Calculated properties

DFT (LDA) gives HfTiPt3 (Cmcm, No. 63) (remark: doubtful: it includes the strain energy of another functional's geometry) a ΔE_mix vs. I4/mmm Hf2Pt3 and I4/mmm Ti2Pt3 of 5.107 meV per atom.